Calculated properties

We ran rigid-ion Morse (force field) on Li2CaGeO4 (I-42m) (+1.5% biaxial strain in the (001) plane) and found that its strain-induced change in total energy is 3.055 meV/atom and its mean in-plane normal stress in the tension-positive convention is 2.943 GPa.

When cubic BAs (F-43m) (-2.4% biaxial strain in the (001) plane) is calculated with PET-OMat-S (machine-learned potential), the strain-induced change in total energy is 15.86 meV/atom and the mean in-plane normal stress in the tension-positive convention is -7.780 GPa.

When c-BN (-3% biaxial strain in the (001) plane) is calculated with revTPSS, the strain-induced change in total energy is 31.65 meV/atom and the mean in-plane normal stress in the tension-positive convention is -29.35 GPa.

When B2PSb (R3m) (+3% biaxial strain in the (0001) plane, other dimensions held) is calculated with revPBE+D3(BJ)+SOC, the strain-induced change in total energy is 24.84 meV/atom and the mean in-plane normal stress in the tension-positive convention is 8.678 GPa.